Simulation summary

cubic Sc2MgTl in Fm-3m, cubic
functional: isotropic Eliashberg theory in PBEsol
T_c (isotropic Migdal–Eliashberg): 0.0 K

tetragonal LiGaSiTe4 in I-4, tetragonal
functional: r2SCAN meta-GGA
calculated density: 4.67 g/cm^3
cohesive energy (E_coh): 3.06 eV per atom

orthorhombic SrI2 in Pbcn, orthorhombic, temperature: 300
functional: Boltzmann equation in PET-MAD, on a structure that the potential relaxed and DFT didn't
orientationally averaged κ_ph at T = 300 K from the BTE with MLIP force constants: 0.45 W m⁻¹ K⁻¹
BTE-calculated κ_latt in the direction of easiest heat flow at 300 K (ML interatomic potential): 0.46 W m⁻¹ K⁻¹
lowest principal lattice thermal conductivity (LTC) at 300 K from a phonon BTE calculation with a machine learning potential (MLP): 0.42 W m⁻¹ K⁻¹
anisotropy factor κ_lat(max)/κ_lat(min) at T = 300 K from the BTE with MLIP force constants: 1.09
orientation-averaged phonon thermal conductivity at 300 K excluding phonon-isotope scattering (BTE with MLIP force constants): 0.45 W m⁻¹ K⁻¹
mean frequency-normalised phonon linewidth at 300 K from MLIP-based Boltzmann transport: 5.6 %

orthorhombic KTlCuCl3 in Cmcm, orthorhombic
functional: optB86b-vdW
magnetization M: 0.00 μB/atom

RbAl3P6O20 in C2221
functional: r2SCAN, quasi-harmonic to first order
α_V/3 at 300 K (r2SCAN): 6.7 ppm/K
average linear thermal expansion coefficient from 300 to 1000 K calculated with r2SCAN: 8.3 ppm/K
average Grüneisen parameter at 300 K (r2SCAN): 0.62
r2SCAN thermal pressure coefficient at 300 K: 1.22 MPa/K
linear thermal expansion coefficient along the a axis at 300 K (r2SCAN): 7.1 ppm/K
coefficient of thermal expansion α_b in the b direction at 300 K calculated with r2SCAN: 7.9 ppm/K

Ta2Sn in Pnma, element: Sn
functional: a learned potential, harmonic, on a structure that the potential relaxed and DFT didn't
wavenumber of the lowest-lying q = 0 optical phonon computed with an ML potential (negative for an unstable mode): 75 1/cm
highest Γ-point phonon frequency without LO-TO splitting (machine-learning potential): 206 1/cm
minimum phonon frequency over cell-doubling q-points with a machine-learned interatomic potential (negative values denote imaginary frequencies): 40 1/cm
frequency of the most unstable phonon mode with a machine-learned interatomic potential (negative, or 0 if all modes are stable): 0 1/cm
upper limit of the phonon spectrum predicted by an ML potential: 211 1/cm
average vibrational frequency calculated with a machine-learned force field: 140 1/cm

Li2As in Pnma
functional: r2SCAN meta-GGA
calculated density: 3.11 g/cm^3
cohesive energy (E_coh): 2.67 eV per atom
DOS at the Fermi level: 0.098 per eV per atom

rhombohedral La6UO12 in R-3, rhombohedral
functional: Boltzmann equation in r2SCAN
mean κ_lat at T = 300 K obtained by solving the phonon Boltzmann equation with r2SCAN force constants: 4.42 W m⁻¹ K⁻¹
anisotropy factor κ_lat(max)/κ_lat(min) at T = 300 K from the BTE with the r2SCAN meta-GGA: 1.21
lowest principal lattice thermal conductivity at 300 K from the phonon Boltzmann equation with r2SCAN force constants: 4.13 W m⁻¹ K⁻¹

trigonal Rb2LiCoF6 in P-3m1, trigonal, temperature: 300
functional: Boltzmann equation in r2SCAN+U
orientation-averaged phonon thermal conductivity at T = 300 K from r²SCAN+U Boltzmann transport calculations: 1.60 W m⁻¹ K⁻¹
κ_lat along the lowest-conductivity axis (T = 300 K, BTE, r²SCAN+U): 1.19 W m⁻¹ K⁻¹
κ_L,max/κ_L,min at 300 K from the r²SCAN+U phonon BTE: 2.05

monoclinic Sc2Cl3 in C2/m, monoclinic
functional: r2SCAN meta-GGA
electronic dielectric constant: 7.07

monoclinic SbNTeO7 in C2, monoclinic
functional: r2SCAN+D4
magnetization M: 0.00 μB/atom

tetragonal MoCoP in P4/nmm, tetragonal
functional: r2SCAN meta-GGA
heat of formation: -0.47 eV per atom

Cs2ZrSnTe4 in P2/c
functional: r2SCAN+rVV10
minimum optical vibrational frequency: 34 1/cm
highest optical phonon frequency for q → 0 including the nonanalytic term: 186 1/cm

hexagonal Dy3AgGeS7 in P6_3, hexagonal
functional: HSE06 hybrid DFT
remark: 4f levels left out
calculated energy band gap: 2.92 eV

orthorhombic BaCd5Zn2 in Immm, orthorhombic
functional: r2SCAN meta-GGA
magnetization M: 0.00 μB/atom

NaCa2ReO6 in R-3
functional: HSE06 hybrid DFT
calculated smallest valence-to-conduction band separation at the same k-point: 3.88 eV

monoclinic Cd(SeCN)2 in P2_1/c, monoclinic
functional: r2SCAN meta-GGA
electronic dielectric constant: 3.76
lowest Γ-point optical vibrational wavenumber: 37 1/cm
highest optical phonon frequency for q → 0 including the nonanalytic term: 2206 1/cm

rhombohedral BaTi(BO3)2 in R-3m, rhombohedral
functional: r2SCAN meta-GGA
heat of formation: -3.05 eV per atom

Y4PdGa12 in Im-3m
functional: PBEsol, quasi-harmonic to first order
mean linear CTE (300–1000 K, PBEsol): 15.7 ppm/K
α_L (directional mean, 300 K, PBEsol): 15.2 ppm/K
PBEsol Grüneisen parameter γ at 300 K: 1.77
(∂P/∂T)_V at 300 K from PBEsol: 3.89 MPa/K

NiGe3P4 in P-43m
functional: r2SCAN+rVV10
calculated density: 4.45 g/cm^3
E_compound − E_competing phases: 17 meV/atom
cohesive energy (E_coh): 4.07 eV per atom

trigonal Ti2PoO6 in P-31m, trigonal
functional: a calculation of effective masses (r2SCAN on HSE06's structure, without spin-orbit coupling)
hole effective mass in the lightest direction: 0.45 m_0
effective hole mass m_h* along the direction of largest mass: 0.62 m_0
vertical energy spacing from the valence band edge to the next band below: 1.54 eV
minimum CB to CB+1 separation ΔE_min around the CBM: 0.39 eV
minimum energy spacing between the highest and second-highest valence bands near the band edge: 1.44 eV

vacancy-ordered double perovskite Rb2SnBr6
functional: r2SCAN+rVV10
magnetization M: 0.00 μB/atom

tetragonal Cs2ZnInCl5 in I4/mcm, tetragonal
functional: r2SCAN+rVV10
atomic volume: 31.6 A^3/atom

Lu(H2PO2)3 in R-3
functional: DFT (PBEsol)
calculated density: 3.15 g/cm^3